Simulation summary

Formula & Symmetry & Functional & Remark & Volume per atom [Å³ per atom] \\
\hline
HgBr3 & C2 & HSE12 & doubtful: it relaxed to a cell whose proportions differ from the given one's by over 8% & 42 \\
CGe2Si2 & R3m & PET-OMAD-S (machine-learned potential) & - & 17 \\
Ba4BiAsO8 & Cmmm & DFT-PBEsol & - & 16 \\
MgIn2SeS3 & P1 & DFT (LDA) & - & 25 \\